DFT results

We ran optB88-vdW on rhombohedral HgCl$_2$ (R-3m) (fixed CdCl$_2$ cell) and found that its C$_{33}$ is 35.85 GPa, its C$_{44}$ is 7.36 GPa and its Voigt-Reuss-Hill Poisson ratio ν$_{VRH}$ is 0.349.